DFT results

We ran r²SCAN+rVV10 on Sr8Bi5Cl (I-4) and found that its principal EFG component Vzz at the Cl site is -0.96 ×10²¹ V/m², its chlorine electric field gradient (EFG) asymmetry parameter is 0.00, its absolute value of the nuclear quadrupole coupling constant of chlorine is 1.90 MHz and its highest Cl NQR frequency is 0.951 MHz.